Calculated properties

BiLa₃N [P6₃/mmc, No. 194]
functional: r²SCAN+rVV10
ε2^inter(0.5 eV): 52
ε2^inter(0.75 eV): 37
ε2^inter(1 eV): 26
ε2^inter(1.25 eV): 16
ε2^inter(1.5 eV): 8.7
ε2^inter(2 eV): 6.6

Al₄Rh [C2/c, No. 15]
functional: r²SCAN
plasma energy: 2.62 eV
Fermi-surface rms average of vF: 4.25 ×10⁵ m/s
interconnect figure of merit ρλ: 33.4 ×10⁻¹⁶ Ω m²
smallest principal plasma frequency: 2.48 eV
largest principal plasma frequency: 2.86 eV
ρ0λ along the best axis: 29.3 ×10⁻¹⁶ Ω m²

PtFeO₄ [Cmmm, No. 65]
functional: r²SCAN+U
volume-specific absorption cross-section σ_abs/V of a small sphere in H₂O (400–700 nm): 8.3 μm²/μm³
volume-specific absorption cross-section σ_abs/V of a small sphere in H₂O (700–1350 nm): 12 μm²/μm³

TiMg [Cmme, No. 67]
functional: r²SCAN
stiffness coefficient c11: 83.9 GPa
stiffness coefficient c12: 85.2 GPa
stiffness coefficient c13: 34.8 GPa
stiffness coefficient c22: 85.0 GPa
stiffness coefficient c23: 33.1 GPa
stiffness coefficient c33: 130 GPa